Calculated properties

bare Mo(110) versus 4H-SiC(0001), with one OH on each top Si atom, initial uptake of Mo(CO)6 with no inhibitor, precursor at 10 Pa by transition-state theory on r2SCAN+rVV10 (no better than guessing on published processes) (remark: this method missed its lab check on sticking probabilities; first steps on ideal surfaces, not a film's selectivity; this approach missed its lab check on selectivity; uptake on Mo(110) may be too high) -> base-10 logarithm of the Mo(110)-to-hydroxylated-SiC uptake rate ratio at 150 °C 17.3, base-10 logarithm of the Mo(110)-to-hydroxylated-SiC uptake rate ratio at 250 °C 14.7, base-10 logarithm of the Mo(110)-to-hydroxylated-SiC uptake rate ratio at 350 °C 12.8